bare TiN(100), (1,3-cyclohexadiene)(p-cymene)ruthenium adsorbed on a full inhibitor layer of bis(dimethylamino)dimethylsilane (bound by SiMe2(NMe2)2 → SiC4H12N* + C2H6N*; 1.1 per nm²), less one molecule per cell,, 1.78 nm² cell / r2SCAN+rVV10 / shortest distance from the molecule's H to the surface's Ti: 2.42 Å / height of the precursor's Ru above the undisturbed layer's top heavy atom: 1.4 Å / net Bader charge of the adsorbed molecule: -0.10 e